Compound	Case	Method	Remark	Result
a-SiO$_{2}$ (4.1 OH/nm²)	band of the Si-O stretch of OH bonded to Si (mixed with the motion of the slab's own bonds; the lower in wavenumber of 2 such; one mode per cell) at the reacting site before the step O-H* + SiCl4 → O-SiCl3* + HCl, 1.5 nm² per periodic cell	PBEsol	not checked against measurements; one small patch, and a learned potential made the glass; less sure, as it couples to atoms that were held	infrared band strength per cell for out-of-plane polarisation 6.9 km/mol
clean (2 × 1) Si(001) surface	band of the Si-H stretch of SiH bonded to Ge and two Si (one mode per cell) at the reacting site after the step Si2H6(g) → Si2H5* + H* (at the two atoms of one dimer (bare Si and bare Ge)), 2.4 nm² per periodic cell	PBEsol	not checked against measurements; the product may have lower forms	infrared band strength per cell for out-of-plane polarisation 7.4 km/mol
α-Al$_{2}$O$_{3}$(0001) (hydroxylated, bridging OH: 15.3 nm⁻²)	band of the bend of OH bonded to two Al (mixed with the bend of OH bonded to two Al and Hf; the lower in wavenumber of 2 such; 3 modes per cell) at the reacting site after the step O-H* + HfI4 → O-HfI3* + HI, 1.4 nm² per periodic cell	rev-vdW-DF2	not checked against measurements; the product may have lower forms	infrared band strength per cell for out-of-plane polarisation 29 km/mol
NH$_{2}$/NH-terminated β-Si$_{3}$N$_{4}$(0001) (6.0 NH$_{2}$ nm⁻², 6.0 NH nm⁻²)	band of the antisymmetric N-H stretch of hydrogen-bonded NH2 bonded to Si (one mode per cell) at the reacting site before the step N-MoF5* + NH3 → N-MoF4(NH2)* + HF (earlier: MoF6 binds at N-H and loses F as HF; one surface proton had also moved), 1.5 nm² per periodic cell	rev-vdW-DF2	not checked against measurements	infrared band strength per cell for out-of-plane polarisation 10 km/mol
($\bar{1}$11) facet of monoclinic HfO$_{2}$ hydroxylated to 2.3 terminal and 2.3 bridging OH sites per nm²	band of the bend of OH bonded to two Hf (mixed with the skeletal bend at OH bonded to two Hf; symmetric Hf-O stretch of OH bonded to two Hf; the 5th highest in wavenumber of 5 such; 2 modes per cell) at the reacting site after the step O-H* + HfCl4 → O-HfCl3* + HCl, 1.3 nm² per periodic cell	PBEsol	not checked against measurements; the product may have lower forms; less sure, as it couples to atoms that were held; rough, from few k-points	in-plane infrared intensity I$_{x}$ + I$_{y}$ per cell 230 km/mol
otherwise H-saturated Ge(110) surface	band of the antisymmetric C-H stretch of CH3 bonded to Si (2 modes per cell) at the reacting site after the step SiH3CH3(g) → SiH2CH3* + H* (at two bonded surface atoms (bare Ge and bare Ge)), 1.4 nm² per periodic cell	r²SCAN+rVV10	not checked against measurements; this method's intensities are noisy on Si and Ge, and weak ones by twofold or more; the product may have lower forms	infrared band strength per cell for out-of-plane polarisation 3.5 km/mol
SiC(11$\bar{2}$0) (4H polytype, otherwise H-capped)	band of the bend of SiH bonded to three C (6 modes per cell) at the reacting site before the step SiH4(g) → SiH3* + H* (at two bonded surface atoms (bare Si and bare C)), 1.1 nm² per periodic cell	PBEsol	not checked against measurements; less sure, as it couples to atoms that were held; rough, from few k-points	in-plane infrared intensity I$_{x}$ + I$_{y}$ per cell 1800 km/mol